At the HSE level, Zn on Si's site in zinc-blende SiGe in F-43m (an ordered alloy, charge 0, spin 1, about C3v symmetry, nucleus: Ge with 1 Zn at 2.37 Å and 3 Si at 2.39 Å, 3.99 Å from the atom with the most spin) (remark: probably depends on the cell's size; rough, as it's sensitive to the k-mesh; the isotropic part lacks core polarization) shows a smallest-magnitude principal value of the ⁷³Ge hyperfine tensor of 3.61 MHz, a ⁷³Ge A-tensor principal component (second largest in magnitude) of 3.61 MHz and a ⁷³Ge principal hyperfine coupling constant (largest in magnitude) of 4.62 MHz.